{"formula": "stannite Cu2HgSiTe4", "sg": "I-42m", "case": "Re substituting for Hg, 1 in 5", "xc": "r2SCAN", "remark": "doubtful", "net spin magnetization integrated over the cell [Bohr magnetons]": 0.500, "highest spin moment of any atom [Bohr magnetons]": 0.224}
{"formula": "CaMg6Y", "sg": "P4/mmm", "case": "neutral Y-on-Ca antisite, 32-atom cell, from the pure elements", "xc": "PET-OMAD-S (machine-learned potential)", "energy of formation [eV]": -0.16}
{"formula": "IrMg3Ca2", "sg": "No. 194", "case": "La_Ca defect, substituted fraction x = 1/12", "xc": "r2SCAN", "electronic DOS in a window of about ±0.4 eV centered on the Fermi energy [states/eV per atom]": 0.573}
{"formula": "Na3TaS4", "sg": "I-42m", "xc": "r2SCAN", "formation energy per atom [eV/atom]": -1.33}
{"formula": "LaTiAlGe2", "sg": "I-4m2", "case": "neutral Al-on-La antisite, 25-atom cell", "xc": "r2SCAN", "electronic DOS in a window of about ±0.4 eV centered on the Fermi energy [states/eV per atom]": 0.633}
{"formula": "Cd2Pb2S3Te", "sg": "No. 6", "case": "neutral V_Cd defect (next to 3 S and 1 Te), periodic cell with 32 atoms", "xc": "r2SCAN", "average outward movement of the atoms coordinating the defect site [Å]": 0.096, "displacement d_max of the most displaced host atom [Å]": 0.407}
{"formula": "Ga2Ca2Sr", "sg": "No. 139", "case": "(100)-oriented surface, 12.1 Å thick film", "xc": "vdW-DF", "electronic DOS in a window of about ±0.2 eV centered on the Fermi energy [states/eV per atom]": 0.826}
{"formula": "Sn2IrRhBa", "sg": "No. 119", "xc": "rMS-RPBEl", "remark": "doubtful: it includes the strain energy of another functional's geometry", "formation energy per atom [eV/atom]": -0.50}
{"formula": "CoRu5MoTa", "sg": "No. 107", "xc": "SevenNet-0 (machine-learned potential)", "VRH shear modulus G [GPa]": 35.99, "E_Hill [GPa]": 103.2, "highest zone-center phonon frequency of the computed cell [cm-1]": 209.3, "mixing energy relative to Ta2Ru5Co and Mo2Ru5Co in the P4/mmm structure [meV/atom]": 14.17, "Poisson's ratio (Voigt–Reuss–Hill average)": 0.434, "aggregate compressional wave velocity VP [km s⁻¹]": 5.028}
{"formula": "Sc4N2Se3", "sg": "C2/m", "case": "(010) surface, 5.5 Å film", "xc": "HSEsol", "ionization potential (IP) [eV]": 4.73}
{"formula": "Au6RuHf2", "sg": "No. 12", "case": "(001)-oriented surface, 12.4 Å thick film", "xc": "PBEsol", "surface formation energy [J m-2]": 1.62}
{"formula": "GaHg2CsTe4", "sg": "No. 23", "case": "(001)-oriented surface, 14.1 Å thick film", "xc": "HSEsol", "ionization potential (IP) [eV]": 5.81}
{"formula": "RuBe2", "sg": "No. 194", "case": "neutral V_Be defect (site 1 of 2), periodic cell with 36 atoms", "xc": "PBEsol", "electronic DOS in a window of about ±0.4 eV centered on the Fermi energy [states/eV per atom]": 0.649}
{"formula": "SnRuCe", "sg": "No. 12", "xc": "PBEsol", "formation energy per atom [eV/atom]": -0.61}
{"formula": "AgRb5As2", "sg": "No. 166", "xc": "PBEsol", "lowest optical-branch frequency at the BZ center (negative for an imaginary mode) [cm-1]": 36.19}
{"formula": "Co3Ta", "sg": "No. 139", "case": "(100)-oriented surface, 5.4 Å thick film", "xc": "HSE06", "net magnetization [μB per atom]": 1.19}